When the (010) surface of TiAl5 [Cmmm] (12.5 Å film) is calculated with PET-OMAD-S (machine-learned potential), the E_surf is 1.13 J/m^2.

When FeTaGe [P6_3mc, No. 186] is calculated with r2SCAN meta-GGA, the cell length a is 4.126 Å and the lattice parameter c is 5.982 Å.

When HgCd2SSe2(010) surface [Cmc2_1, No. 36] (3.7 Å thick) is calculated with sX-LDA (remark: doubtful: it includes the strain energy of another functional's geometry), the E_surf is 0.31 J/m^2.

When Au5Pd5Sc2 [C2/m, No. 12] is calculated with HSE06 hybrid DFT, the density of states within about 0.4 eV of the Fermi energy is 0.249 states/eV per atom.

In experiments on In0.5Ga0.5Sb (alloy, F-43m), the band gap is 0.34 eV. When ordered In0.5Ga0.5Sb [Pmc2_1, No. 26] is calculated with HSE06 hybrid DFT, the computed E_gap is 0.37 eV.

When the (110) surface of LaYAgCu [F-43m] (5.1 Å film) is calculated with HSE06 hybrid DFT, the computed E_gap is 0.00 eV.

We ran SCAN on a neutral missing lanthanum atom in RhLaSi3 [I4mm, No. 107] (25-atom supercell, elemental reference states) (remark: doubtful: it includes the strain energy of another functional's geometry) and found that its energy of formation is 4.81 eV.

We ran DFT (PBEsol) on Al8C2S5O3 [P1, No. 1] (remark: doubtful: the cell and its end members may not have kept one structure) and found that its formation energy referenced to the Cmc21 phases of Al4CO4 and Al4CS4 is 62.30 meV per atom.

When AlZr5 [P-62m, No. 189] is calculated with HSE06 hybrid DFT, the density of states within about 0.4 eV of the Fermi energy is 0.579 states/eV per atom.

We ran HISS on Ga5SbAs2Se3 [Pmm2, No. 25] and found that its hole effective mass m_h* harmonically averaged over directions is 0.225 mₑ, its G_Hill is 30.19 GPa, its E_Hill is 75.67 GPa, its highest phonon frequency at q = 0 for the cell used in the calculation is 291.3 cm-1, its Poisson's ratio ν_H in the Hill approximation is 0.253 and its longitudinal wave speed c_L in a polycrystal is 4.188 km/s.

When ordered InP0.25As0.75(10-10) surface [R-3m, No. 166] (5.7 Å thick) is calculated with r2SCAN meta-GGA (remark: doubtful: it includes the strain energy of another functional's geometry), the E_surf is 0.47 J/m^2.

When iron substituting for copper in Cu3LaO4 [Pm-3n, No. 223] (1 in every 12 substituted) is calculated with DFT (PBEsol), the density of states within about 0.4 eV of the Fermi energy is 0.432 states/eV per atom, the electron spin polarization in an energy window around E_F is -4.74 %, the net μ_spin per cell is 1.895 μ_B and the maximum site-projected spin moment is 2.167 μ_B.

When TiHf2NbC4 [R3m] is calculated with r2SCAN meta-GGA, the density of states within about 0.2 eV of the Fermi energy is 0.224 states/eV per atom.

We ran r²SCAN+D3(BJ) on a neutral ruthenium-on-tungsten antisite defect in Ru5WSi4 [P4/mmm, No. 123] (cell size N_atoms = 40) and found that its density of states within about 0.4 eV of the Fermi energy is 0.250 states/eV per atom.

We ran r2SCAN meta-GGA on hafnium substituting for scandium in Sc2YN3 [P-3m1, No. 164] (1 in every 8 substituted) and found that its density of states within about 0.4 eV of the Fermi energy is 0.089 states/eV per atom.

We ran HSE06 hybrid DFT on a neutral oxygen interstitial in Y2CN2O2 [P6_3/mmc, No. 194] (42-atom supercell, elemental reference states) and found that its energy of formation is 0.83 eV.